Calculated properties

With HSE12, we obtain for Zr2Sn2S5Se3 [P3m1] (at 2 GPa) a theoretical energy band gap of 1.4 eV.
With SevenNet-0 (machine-learned potential), we obtain for tetragonal Hg₂Be₅S₇ [I-4m2] an enthalpy of formation of -0.7 eV per atom.
With PET-MAD-S 1.6 (machine-learned potential), we obtain for tetragonal ordered Sr₀.₈Ba₀.₂S [I4/m] a lowest ω_opt(Γ) (< 0 if imaginary) of 87.02 1/cm.
Calculations on Pb3Sn2Se5 [I4/mmm] (+1% biaxial strain in the (001) plane) with MS2 yield a strain energy of 2.347 meV per atom and a ⟨σ∥⟩ (tension positive) of 1.355 GPa.